DFT results

compound & method & energy from the start [eV] \\
\hline
Si: silicon with 1 Ge and 1 Sb added, and 3 Si removed, in charge state −1, structure 9fecdb & DFT-r2SCAN & -1.00 \\